Calculated properties

r²SCAN gives Y2Ni3ZnSi4 in P-4m2 an absorption cross section per particle volume (C_abs/V) for a small sphere immersed in water, 400 to 700 nm of 16 μm²/μm³ and an absorption cross section per particle volume (C_abs/V) for a small sphere immersed in water, 700 to 1350 nm of 8.7 μm²/μm³.

r²SCAN predicts that the copper zirconium selenide CuZr₂Se₄ in No. 227 has an absorption cross section per particle volume (C_abs/V) for a small sphere immersed in water, 400 to 700 nm of 17 μm²/μm³ and an absorption cross section per particle volume (C_abs/V) for a small sphere immersed in water, 700 to 1350 nm of 5.1 μm²/μm³.

r²SCAN gives intermetallic Ir₃Zn in No. 139 an absorption cross section per particle volume (C_abs/V) for a small sphere immersed in water, 400 to 700 nm of 8.8 μm²/μm³ and an absorption cross section per particle volume (C_abs/V) for a small sphere immersed in water, 700 to 1350 nm of 2.7 μm²/μm³.

r²SCAN predicts that LaIr2Sn2 in P21/m has an absorption cross section per particle volume (C_abs/V) for a small sphere immersed in water, 400 to 700 nm of 19 μm²/μm³ and an absorption cross section per particle volume (C_abs/V) for a small sphere immersed in water, 700 to 1350 nm of 5.6 μm²/μm³.

r²SCAN gives CaAuSi in P63/mmc an absorption cross section per particle volume (C_abs/V) for a small sphere immersed in water, 400 to 700 nm of 29 μm²/μm³ and an absorption cross section per particle volume (C_abs/V) for a small sphere immersed in water, 700 to 1350 nm of 7.0 μm²/μm³.

r²SCAN gives intermetallic TiCuZn in No. 187 an absorption cross section per particle volume (C_abs/V) for a small sphere immersed in water, 400 to 700 nm of 15 μm²/μm³ and an absorption cross section per particle volume (C_abs/V) for a small sphere immersed in water, 700 to 1350 nm of 3.4 μm²/μm³.

r²SCAN predicts that intermetallic LaIrIn in No. 62 has an absorption cross section per particle volume (C_abs/V) for a small sphere immersed in water, 400 to 700 nm of 14 μm²/μm³ and an absorption cross section per particle volume (C_abs/V) for a small sphere immersed in water, 700 to 1350 nm of 5.3 μm²/μm³.

r²SCAN gives RhAuGe2 in R-3m an absorption cross section per particle volume (C_abs/V) for a small sphere immersed in water, 400 to 700 nm of 11 μm²/μm³ and an absorption cross section per particle volume (C_abs/V) for a small sphere immersed in water, 700 to 1350 nm of 5.9 μm²/μm³.